Q: What does OFR2 give for ordered V2Al0.5Ga0.5 (space group Cmmm)?
A: The density of states within about 0.2 eV of the Fermi level is 0.888 states/eV per atom.